Computed values

## bare Au(111) surface, ordered monolayer of the thiol C12H26S (R-SH → RS* + ½ H2, R = dodecyl)
optB88-vdW on rev-vdW-DF2 geometries results
remark: this kind of calculation missed its lab check; without the metal adatoms that real thiolates bind; without the herringbone reconstruction
SAM packing density with the lowest energy per adsorbate (3.92 vs 4.58 vs 5.49): 4.58 molecules/nm²

## CH3NH adsorbed on Si-terminated tetragonal WSi2(112)
rev-vdW-DF2 results
remark: this method missed its lab check
formation energy (gas-phase references: CH4, NH3, H2): -0.21 eV

## Si diffusion toward the bulk at the W(110) surface, 1.8 Si atoms/nm², from its most stable site on the surface to that 2.15 to 4.3 Å deep
rev-vdW-DF2 results
remark: not checked against measurements; the saddle leads to a state with a displaced host atom
pre-exp. factor (300 °C): 1.7e+12 s⁻¹

## bare Cu(111), C atom (in C2H6Si; bonded to 3 H and Si; one of 2 alike) of the adsorbed product of the step SiMe3* → SiMe2* + Me* (earlier: SiMe3(NMe2) dissociates at its bond to NMe2), coverage 1.14 per nm²
r²SCAN ΔSCF on r²SCAN+rVV10 geometries results
remark: not checked against measurements; the product may have lower forms
C 1s BE shift from C attached to 3 H and one Si in TMSDMA vapor, after addition of the adsorbate-free substrate's work function: -0.94 eV
initial-state C 1s CLS (ref.: C bonded to 3 H and Si in gas-phase DMATMS, work function Φ of the adsorbate-free surface added): 1.40 eV
C 1s final-state shift relative to C bonded to 3 H and Si in gas-phase DMATMS (vacuum-referenced by adding the adsorbate-free surface's work function): -2.34 eV

## Ar–Co pair (neutral atoms, isolated), lowest electronic state identified
scalar-relativistic r²SCAN results
energy of the next electron configuration found above the lowest at 2.4 Å separation: 0.06 eV
energy of the next electron configuration found above the lowest at 2.6 Å separation: 0.05 eV
energy of the next electron configuration found above the lowest at 2.8 Å separation: 0.05 eV

## H interstitial defect in the vicinity of the nitrided SiO2/4H-SiC{0001} polar-face interface, 1.5 Å into the amorphous SiO2 from interface 1, the Si face, (0001), of 4H-SiC against nitrided SiO2, bonded to 1 C at charge +2, bonded to 1 C at charge -1
r²SCAN results
remark: one site in one model; one charge is only metastable; includes a wider rearrangement of the stack; not converged with the cell's size; the same calculation in HSE06 missed its lab check
defect level (+2/+1) above EV of 4H-SiC: -0.72 eV

## La3Pt4 intermetallic (space group No. 148), r2SCAN-relaxed structure
LAK results
ρλ along the a axis at constant λ: 37.8 ×10⁻¹⁶ Ω m²
ρ₀λ product along c (constant mean free path approximation): 21.5 ×10⁻¹⁶ Ω m²
ρλ (constant λ, from direction-averaged σ): 30.2 ×10⁻¹⁶ Ω m²

## fluorine-functionalized amorphous SiO2 at a coverage of 4.1 F/nm², reaction HfCl4 → HfCl3* + Cl* (opening one of the surface's Si-O bonds), 1.45 nm² surface unit cell
HSE06-D3(BJ)//r²SCAN+rVV10 results
remark: r2SCAN+rVV10 missed its lab check on barriers; one patch of a glass that a learned potential made; the slab has a lower form
transition-state energy relative to the adsorbed state: 1.22 eV
transition-state energy relative to the separated reactants: 0.47 eV

## ZrN (space group Fm-3m), free-standing 1.83 nm thick (100) film, 8 atomic layers
r²SCAN results
relaxed interlayer spacing d_1,2 (layers numbered from the top): 2.263 Å
relaxed interlayer spacing d_2,3 (layers numbered from the top): 2.297 Å
relaxed interlayer spacing d_3,4 (layers numbered from the top): 2.287 Å

## bare silicon (001) wafer surface, 2×1 reconstructed, reaction PH3(g) → PH2* + H* (dissociative adsorption; PH2 goes to the Si atom and H to the Sn atom) at the two atoms of one dimer (bare Si and bare Sn), surface cell area 2.36 nm²
r²SCAN+rVV10 results
remark: this method missed its lab check on barriers
forward reaction barrier from the adsorbed state: 1.12 eV
transition-state energy relative to the separated reactants: -0.31 eV
activation energy of the reverse reaction: 1.27 eV

## gaseous PH2(SiH3), name: (silyl)phosphine
ωB97M-V without VV10//ωB97X-D3(BJ) results
dipole moment: 0.56 D

## initially clean Ir(111) after adsorption of 11.8 Cl atoms per nm², surface unit cell of 0.76 nm²
rev-vdW-DF2//r²SCAN+rVV10 results
remark: a rebuilt layer, which a real surface needn't reach; r2SCAN+rVV10 missed its lab check on level shifts
Φ: 6.60 eV
work function shift with respect to the unmodified surface: 0.83 eV

## a-Al2O3 (7.2 OH/nm²), reaction O-H* + MoO2Cl2 → O-MoO2Cl* + HCl at a full inhibitor layer of trichloro(propyl)silane (bound by Si(nPr)Cl3 + H* → SiC3H7Cl2* + HCl; 2.7 per nm²), 1.11 nm² surface unit cell
HSE06-D3(BJ)//r²SCAN+rVV10 results
remark: not checked against measurements; from a constrained structure, not a true saddle; one patch of a glass that a learned potential made; the slab has a lower form
transition-state energy relative to the separated reactants: 0.30 eV
transition-state energy relative to the adsorbed state: 1.19 eV

## fluorinated (10-10)-oriented wurtzite ZnO, fluorine areal density 11.9×10¹⁴ cm⁻², reaction Zn* + 2 F* + 2 iPrOH(g) → Zn vacancy + Zn(OiPr)2(g) + 2 HF(g) at a top Zn atom (originally bonded to 4 F and 1 O), surface unit cell of 1.34 nm²
rev-vdW-DF2//r²SCAN+rVV10 results
remark: r2SCAN+rVV10 missed its lab check on which materials etch; the surface is metastable, as it has a lower form
overall reaction energy per atom removed: 2.80 eV

## gaseous Sn(dmamp), name: (1-dimethylamino-2-methyl-2-propoxo)tin
ωB97M-V//ωB97X-D3(BJ) results
proportion of Sn 5p character in the vertically ionised molecular orbital: 90 %
proportion of O 2p character in the vertically ionised molecular orbital: 6 %
r_rms (ionized orbital, vertical ionization): 2.0 Å

## InGaZnO4 in a low-density amorphous state at 5.24 g/cm³, In atom (bonded to 5 O; 3.69 Å from the defect) at interstitial H (charge -1; as H on metal; nearest metals Ga at 1.6 Å, Ga at 1.8 Å, Ga at 2.6 Å, Zn at 2.7 Å and Zn at 3.4 Å)
r²SCAN results
remark: not checked against measurements; a learned potential made the glass; usually not the lowest form at this charge; without the cell's charged background, about 0.2 eV higher per unit of positive charge; with the core hole its sign may differ
initial-state In 1s core-level binding energy shift relative to the In average in the defect-free film: 0.02 eV
In 1s binding energy shift without final-state effects, relative to the same atom in the absence of the defect: -0.06 eV

## SiH(SiH3)2-H + HCl (Si-H cleavage in water, Si cluster model), adduct-free direct pathway, 1 M etchant as a preformed complex, 3 added explicit waters
PBE0-D3(BJ)/SMD//B3LYP-D4 results
remark: this method missed its lab check
ΔGRC relative to isolated reactants (T = 25 °C): 28.9 kJ mol⁻¹
Gibbs energy of the activated complex minus that of the isolated reactants at 25 °C (Si–Cl formation and Si–H rupture with 2-fold hydrogen transfer): 101.0 kJ mol⁻¹
G(product complex) − G(separated reactants) at 25 °C: -3.4 kJ mol⁻¹

## RuF4 adspecies on the Al termination of RuAl(100)
rev-vdW-DF2 results
remark: this method missed its lab check on binding energies
Gibbs free energy change on adsorption (harmonic) at 200 °C and 10 Pa: -6.88 eV
Gibbs free energy change on adsorption (harmonic) at 300 °C and 10 Pa: -6.58 eV
Gibbs free energy change on adsorption (harmonic) at 400 °C and 10 Pa: -6.28 eV

## cyclo[C(CH2CH3)CH2CH2CH2CH]* → cyclo[C(CH2CH3)CH2CH2CHCH]* + H* on Ru(10-11)
optB88-vdW//rev-vdW-DF2 results
remark: not checked against measurements
ΔE of reaction with adsorbates at infinite separation: -0.47 eV

## AbA BcB-stacked MoSe2 bilayer at 0° twist, biaxial strain ε = +1%, site order: bottom to top, uppercase = anion
HSE06 on r²SCAN+rVV10 geometries results
remark: not checked against measurements
calculated bandgap energy: 1.52 eV

## AlN (0001) face bearing NH3 on one in four first-layer Al atoms and NH2 on all the others, once it has adsorbed 1.0 HF/nm², surface unit cell of 1.00 nm²
r²SCAN+rVV10 results
remark: the polar slab has an unscreened field
mean QTAIM (Bader) atomic charge of added H bonded to 1 N: 0.45 e
mean length of the H-N bonds formed by added H with N coordination number 1: 1.026 Å

## antipolar orthorhombic (Pbca) HfO2 with Y on 6.25% of the cation sites and compensating vacancies on 1.56% of the O sites, with the dopants filling adjacent cation planes in turn, normal to the polar phase's b axis, variable-cell relaxation to zero stress, Hf30Y2O63 supercell
r²SCAN+rVV10 results
mean atomic charge of Y from Bader analysis: 2.24 e
mean atomic charge of Hf from Bader analysis: 2.73 e
mean atomic charge of O from Bader analysis: -1.37 e

## Si-Ge bond breaking by H2O in the water-solvated Si(GeH3)2(OH)-GeH3 cluster model of SiGe, associative pathway in pure water, 3 extra explicit H2O
PBE0-D3(BJ)/SMD//B3LYP-D4 results
remark: this method missed its lab check; in ωB97M-V/SMD it lies below a neighboring minimum, so is no barrier from that side
G(TS1) − G(separated reactants) for Si–O bond formation with H transfer at 25 °C: 76.3 kJ mol⁻¹
TS4 Gibbs energy ΔG referenced to the separate reactants at 25 °C (transfer of hydrogen): 64.4 kJ mol⁻¹

## regular Si-O bond near the interface of Si4O5N2 on Si(001), 0.7 Å into the Si from interface 1, total charge 0, reaction: Si-O + H2 → Si-H + H-O
r²SCAN results
remark: one path at one site in one model; not checked against measurements
EIS relative to neutral site + H2(g): 0.49 eV
apparent reaction barrier measured from the isolated neutral site and gaseous H2: 1.71 eV
FS energy referenced to the separated reactants, neutral site and gas-phase H2: 0.46 eV